Calculations on intermetallic InAuNiSn in P3m1 (ε_biax = -0.75% in the (11-20) plane) with DFT-r2SCAN yield a lattice parameter along the a axis of 4.139 angstrom, a lattice parameter c of 5.198 angstrom, a mass per unit volume of 10.44 g cm⁻³, an average nearest-neighbor distance ⟨dNN⟩ of 2.613 angstrom, a minimum first-shell coordination distance d_min of In of 2.656 angstrom and a longest In–neighbour distance in the first coordination sphere of 2.814 angstrom. Calculations on BaPdCuSi (barium palladium copper silicide) in R3m with DFT-PBEsol yield a bulk modulus B0 of 67 GPa. Calculations on Ta4NiCo in I422 (+0.5% uniaxial strain along [001]) with DFT-HSE06 yield a N(E) within ~0.2 eV of EF of 0.729 states/eV per atom, an E_strained − E_unstrained of 0.413 meV per atom and a uniaxial stress (tension positive) of 1.746 GPa. Calculations on InAl4P4Sb in R3m with DFT-r2SCAN yield a hole conductivity effective mass (directional harmonic mean) of 0.293 m₀. With MACE-MPA-0 (machine-learned potential), we obtain for CuAu-type MgIn (remark: without LO-TO splitting) a top zone-centre optical mode of 178 cm-1. With DFT-PBEsol, we obtain for InAlP₂ (indium aluminum phosphide) in P-4m2 a volume of 23 Å^3/atom. Calculations on TbCuP₂ (terbium copper phosphide) in I-4m2 with PET-OMat-S (machine-learned potential) yield an enthalpy of formation of -0.8 eV per atom. Calculations on LaCoP (lanthanum cobalt phosphide) in I4₁md (ε_biax = -0.8% in the (001) plane) with DFT-HSE06 yield a computed VBM–CBM gap of 0.0 eV. With AM05, we obtain for Zr₄GaZnC₂ (zirconium gallium zinc carbide) in P-6m2 a N(E) within ~0.2 eV of EF of 0.626 states/eV per atom. With OFR2, we obtain for intermetallic AuLiCu₂ in P4/mmm a volume of 13 Å^3/atom. Calculations on rock-salt InP in Fm-3m (-1.5% uniaxial strain along [111]) with DFT (LDA) yield a lowest optical-branch frequency at the BZ center (negative for an imaginary mode) of 178.4 cm-1. Calculations on cotunnite-type calcium difluoride with DFT-HSE06 yield a computed VBM–CBM gap of 9.8 eV. In the lab, CaF2 (Fm-3m) shows a band gap of 12.5 eV.